At the DD-r2SCANH level, TlHF2 (R-3m, #166) (+1% axial strain in the [0001] direction) shows a calculated E_g of 6.86 eV. At the GFN1-xTB (tight binding) level, SnGe (Imm2, #44) (sheared by +3.38% between the [010] and [100] axes) shows an energy difference ΔE with respect to the unstrained lattice of 2.081 meV/atom and a shear stress component of 0.698 GPa.